Calculated properties

| formula | method | remark | 0 K dissociation energy [eV] |
|---|---|---|---|
| gas-phase dissociation SeCl(NEt2)⁻ (in loosely held pieces) → Se(NEt2)⁻ + Cl | ωB97M-V//ωB97X-D3(BJ) | not checked against measurements | 2.83 |
| gas-phase dissociation SeMe(tBu)⁺ → Se(tBu)⁺ + CH3 | ωB97M-V//ωB97X-D3(BJ) | not checked against measurements | 3.12 |
| gas-phase dissociation Hf(NMe2)3(OAc)⁻ → Hf(NMe2)2(OAc)⁻ + NMe2 | ωB97M-V//ωB97X-D3(BJ) | not checked against measurements; the ion is at best metastable | 3.66 |
| gas-phase dissociation NbCl4(NHtBu)⁺ → NbCl4 + NHtBu⁺ (rearranged) | ωB97M-V//ωB97X-D3(BJ) | not checked against measurements; the ion is at best metastable | -1.17 |
| the gas-phase dissociation Fe(CO)4(N2)⁺ → Fe(CO)4 + N2⁺ | ωB97M-V//ωB97X-D3(BJ) | not checked against measurements; the double hybrid and the other functionals disagree; far from the other functionals; a ground state's spin is unsure | 9.42 |